formula & case & functional & remark & result \\
\hline
bare cubic TaN(100), distorted & Cl atom (bonded to B) of intact adsorbed BCl3, coverage 0.65 per nm² & r2SCAN ΔSCF on r2SCAN+rVV10 geometries & its lab check passed, but had no case like this; the thin slab distorts; the surface is metastable, as it has a lower form; the slab is probably too thin, so it may be 0.4 eV off; a bond of the surface opens & Cl 2p3/2 core-level binding energy (CLBE, Fermi-level reference, aligned to one measured peak) 200.38 eV \\
clean hexagonal La2O3(0001) & Cl atom (bonded to 2 La of the surface) of reacted Si2Cl6 (split into Cl4Si2 (on La and O) and 2 × Cl (on La)), at a coverage of 0.83/nm² & PBEsol ΔSCF on r2SCAN+rVV10 geometries & its lab check passed, but had no case like this; other products may be lower; a little less sure, as it converged slowly & BE(Cl 2p3/2) relative to E_vac of the surface prior to adsorption (single-line experimental calibration) 202.21 eV \\